With GGA-PBEsol, we obtain for ordered Zn-for-Ru substitution (1 per 16 Ru sites) in Ru (#194) (neutral Ru15Zn cell of symmetry P-6m2, in tension along [0001], other stresses relaxed) a true tensile stress (at 1% tensile strain) of 5.02 GPa, a true tensile stress (at 2.5% tensile strain) of 11.9 GPa, a true tensile stress (at 5% tensile strain) of 21.8 GPa, a true tensile stress (at 7.5% tensile strain) of 29.4 GPa, a true tensile stress (at 10% tensile strain) of 33.0 GPa and a true tensile stress (at 12.5% tensile strain) of 34.1 GPa.
Calculations on ordered Sc-for-Mo substitution (1 per 16 Mo sites) in Mo (#229) (neutral Mo15Sc cell of symmetry Pm-3m, in tension along [100], other stresses relaxed) with RPBE yield a true tensile stress (at 1% tensile strain) of 3.26 GPa, a true tensile stress (at 2.5% tensile strain) of 7.80 GPa, a true tensile stress (at 5% tensile strain) of 14.3 GPa, a true tensile stress (at 7.5% tensile strain) of 19.4 GPa, a true tensile stress (at 10% tensile strain) of 23.2 GPa and a true tensile stress (at 12.5% tensile strain) of 25.0 GPa.